| Crystal | Case | Functional | Remark | Result |
|---|---|---|---|---|
| aqueous cleavage of the Al-O bond of [Al(OH)3-OSi(OH)3]⁻ (a cluster model of a silicate of Al) by water | 3 further explicit waters, in pure water, hydrolysis | PBE0-D3(BJ)/SMD//B3LYP-D4 | this method missed its lab check; includes the metal's uptake of water; the metal may hold too few waters; forms with a further bridge, which can be much lower, were left out | Gibbs free energy of activation for Al–O bond cleavage at 25 °C relative to the separated reactants 56.9 kJ/mol |
| the aqueous cleavage of the Ta-O bond of TaO(OH)2-OTaO(OH)2 (a cluster model of Ta2O5) by water (helped by NH3) | 3 further explicit waters, etchant at 1 mol/L, hydrolysis | PBE0-D3(BJ)/SMD//B3LYP-D4 | this method missed its lab check; no saddle was found, so a constrained structure stands in for it; includes the metal's uptake of water; the metal may hold too few waters; forms with a further bridge, which can be much lower, were left out | Gibbs free energy of activation for Ta–O bond cleavage at 25 °C relative to the separated reactants -39.0 kJ/mol |